{"formula": "NiTa", "sg": "Pm-3m, no. 221", "case": "in the unit cell of TaRu", "xc": "DFT (PBEsol)", "density of states within about 0.2 eV of the Fermi energy [states/eV per atom]": 1.502, "average Fermi velocity [10⁵ m/s]": 3.014, "elastic stiffness constant C11 [GPa]": 133.3, "elastic stiffness constant C12 [GPa]": 155.8, "elastic stiffness constant C44 [GPa]": 18.90, "largest local spin magnetic moment μ_spin [μ_B]": 0.000}
{"formula": "titanium monoarsenide (TiAs)", "sg": "Fm-3m, no. 225", "xc": "DFT (PBEsol)", "density of states within about 0.2 eV of the Fermi energy [states/eV per atom]": 0.744, "average Fermi velocity [10⁵ m/s]": 4.514, "modulus of rigidity (Hill average) [GPa]": 67.90, "Young's modulus (Voigt–Reuss–Hill average) [GPa]": 173.2, "elastic stiffness constant C11 [GPa]": 308.2, "elastic stiffness constant C12 [GPa]": 38.68}
{"formula": "RuWC", "sg": "R3m, no. 160", "xc": "DFT-LDA", "density of states within about 0.2 eV of the Fermi energy [states/eV per atom]": 0.616, "average Fermi velocity [10⁵ m/s]": 3.375}
{"formula": "Ba3Al2Si2", "sg": "Immm", "xc": "r2SCAN meta-GGA", "density of states within about 0.2 eV of the Fermi energy [states/eV per atom]": 0.403}
{"formula": "Ni5PtPd2", "sg": "Cmmm, no. 65", "xc": "WC", "density of states within about 0.2 eV of the Fermi energy [states/eV per atom]": 1.575, "spin polarization ratio near the Fermi energy [%]": -70.95, "largest local spin magnetic moment μ_spin [μ_B]": 0.770}
{"formula": "ordered PtGe0.25Si0.75", "sg": "Pm, no. 6", "xc": "WC", "density of states within about 0.2 eV of the Fermi energy [states/eV per atom]": 0.231}
{"formula": "YNi2P2", "sg": "I4/mmm", "xc": "DFT (PBEsol)", "density of states within about 0.2 eV of the Fermi energy [states/eV per atom]": 0.303}
{"formula": "PbGeSe4", "sg": "Cmmm, no. 65", "xc": "DFT (PBEsol)", "density of states within about 0.2 eV of the Fermi energy [states/eV per atom]": 0.828}
{"formula": "WNbTaC3", "sg": "I4mm, no. 107", "xc": "r2SCAN meta-GGA", "density of states within about 0.2 eV of the Fermi energy [states/eV per atom]": 0.378}
{"formula": "TaCo2Al", "sg": "P4/mmm", "xc": "DFT-LDA", "density of states within about 0.2 eV of the Fermi energy [states/eV per atom]": 0.721, "average Fermi velocity [10⁵ m/s]": 3.752}
{"formula": "WNbTe4", "case": "sheet", "xc": "DFT-LDA", "density of states within about 0.2 eV of the Fermi energy [states/eV per atom]": 0.673}
{"formula": "ordered PdSi0.25Ge0.75", "sg": "Pm, no. 6", "xc": "DFT (PBE)", "density of states within about 0.2 eV of the Fermi energy [states/eV per atom]": 0.289}
{"formula": "Cu3SbTe4", "sg": "Pm-3m", "xc": "rSCAN", "remark": "doubtful", "density of states within about 0.2 eV of the Fermi energy [states/eV per atom]": 0.529}
{"formula": "Nb6BC3", "sg": "Amm2, no. 38", "xc": "DFT-LDA", "density of states within about 0.2 eV of the Fermi energy [states/eV per atom]": 0.434}
{"formula": "Co4MoHf", "sg": "F-43m, no. 216", "xc": "LAK", "density of states within about 0.2 eV of the Fermi energy [states/eV per atom]": 1.486}
{"formula": "NiBaS2", "sg": "P4/nmm, no. 129", "case": "-2% uniaxial deformation along [110]", "xc": "DFT (PBEsol)", "remark": "doubtful", "density of states within about 0.2 eV of the Fermi energy [states/eV per atom]": 0.484}